With r2SCAN+U+rVV10, we obtain for MoOF (No. 156) an E<sub>exf</sub> of 27.3 meV Å⁻², an E<sub>exf</sub> of 87 meV/atom, an exfoliation energy relative to a lower-energy bulk stacking of 30.4 meV Å⁻² and a vacuum potential jump across the isolated layer of 1.04 eV.

Calculations on the (001) face of NbIrSi (No. 62) (top layer Nb, then Si) with DFT (r2SCAN) yield a specific surface energy of 3.01 J m-2.

Calculations on a N<sub>O</sub>-Ti<sub>Ga</sub> pair in monoclinic Ga<sub>2</sub>O<sub>3</sub> with PBE0 (remark: at or just beyond a band edge in HSE06) yield a (0/-) thermodynamic transition level above the valence band edge of 4.59 eV and a (0/-) thermodynamic transition level below the conduction band edge of 0.32 eV.

Calculations on the (10-10) face of alpha-IrSn<sub>4</sub> (top layer Sn, then Ir) with DFT (r2SCAN) yield an E<sub>vac</sub> − E<sub>F</sub> of 4.41 eV.

With HSE06 on a learned potential's paths, we obtain for migration of the K vacancy in K<sub>2</sub>RuONI<sub>5</sub> (No. 62) (ion charge: 1, path: the easiest) a diffusion barrier of 0.55 eV.

With r2SCAN with HSE06 band edges, we obtain for the point defect H<sub>i</sub> in NbO<sub>2</sub> (No. 88) a (+/-) thermodynamic transition level above the valence band edge of 1.06 eV and a (+/-) thermodynamic transition level below the conduction band edge of 0.22 eV.

Calculations on MgPtAu<sub>2</sub>O<sub>4</sub> (No. 10) with DFT (r2SCAN) yield a calculated direct gap E<sub>g</sub>,dir with spin-orbit coupling included of 0.76 eV.

Calculations on the (100) face of rock-salt TmN (top layer TmN, then TmN) with DFT (r2SCAN) (remark: 4f levels left out) yield an occupied surface-state level above the bulk VBM of 0.11 eV and an isotropic surface stress f (tensile positive) of 2.7 N/m.

With r2SCAN with HSE06 band edges, we obtain for the point defect H<sub>i</sub> in Sb<sub>2</sub>O<sub>3</sub> (No. 56) (growth conditions most conducive to defect formation) a charge-state +1 formation energy (E<sub>F</sub> at the VB maximum) of -0.81 eV and a charge-state -1 formation energy (E<sub>F</sub> at the VB maximum) of 3.64 eV.

Calculations on the (001) face of Sr<sub>2</sub>CuFeO<sub>3</sub>S (No. 129) (top layer O, then Sr, from the bulk band edges) with hybrid DFT (HSE06) yield an EA of 0.96 eV.

With hybrid DFT (HSE06), we obtain for a random alloy of Lu0.5Ho1.5Ge2O7 (P41212) (remark: 4f levels left out) a calculated bandgap bowing coefficient b of 0.02 eV.

With DFT (r2SCAN), we obtain for the Al–O antisite pair in α-Al<sub>2</sub>O<sub>3</sub> (charge: 0) (remark: ends as another defect, in which an exchanged atom lies far from the site that it was given) a swap energy ΔE<sub>swap</sub> for two nearby atoms of 16.73 eV.